[HSE03] AlN, neutral N-on-Al antisite in a sheet, 32-atom cell (remark: doubtful: differences from other cells or methods may come from unequal k-meshes, smearings or other settings): electron affinity = 2.62 eV
[hybrid DFT (HSE06)] (11-20)-oriented trigonal MgCd2Te3 surface [P3m1], 9.3 Å film: electron affinity = 3.54 eV
[PBE+D4] In2GaNAs2 [Imm2], (100) surface, 5.8 Å film: electron affinity = 4.18 eV
[HSE06@PBE] rhombohedral Li2ReCl6 [R-3], 2D sheet, 1 layer: electron affinity = 4.59 eV
[DFT (r2SCAN)] (110)-oriented zircon-type thorium silicate surface, 10.1 Å film: electron affinity = 2.53 eV
[rev-vdW-DF2] Ge2SSe [Pmc21], sheet, 1 layer: electron affinity = 3.50 eV
[PBE0@PBE] ZrSn2S6, Vac_Sn^0 defect in a sheet, 27-atom cell (remark: doubtful): electron affinity = 4.54 eV
[vdW-DF-cx] orthorhombic CdSb (cadmium antimonide) [Pbca], (010) slab, 12.4 Å film: electron affinity = 4.06 eV
[DFT-PBEsol] (11-20)-oriented trigonal B3AlN4 surface [P3m1], 5.4 Å film: electron affinity = 3.08 eV
[DFT (r2SCAN)] (11-20)-oriented trigonal ordered Ga0.5Al0.5P0.5Sb0.5 surface [P3m1], 8.2 Å film: electron affinity = 3.82 eV
[HSE06@PBE] ZnTe [F-43m], (110) surface, 10.7 Å film: electron affinity = 3.07 eV [experiment: ZnTe (cubic, F-43m): electron affinity = 3.53 eV (298 K)]
[DFT-PBE] (010)-oriented orthorhombic ordered Ge0.5Si0.5O2 surface [Cmmm], 9.3 Å film: electron affinity = 5.57 eV
[DFT-PBE] hexagonal HgS (mercury sulfide) [P63mc], (10-10) slab, 10.8 Å film: electron affinity = 4.93 eV
[SCAN] GeO2 (germania), (001)-oriented slab, about 7 Å thick, with Ti for the outermost Ge: electron affinity = 3.81 eV
[DFT (LDA)] orthorhombic ScNbN2Br2 [Pmm2], 2D sheet, 1 layer (remark: doubtful): electron affinity = 6.33 eV
[HSE06@PBE] Al2SeS [P-3m1], sheet, 1 layer (remark: doubtful): electron affinity = 3.66 eV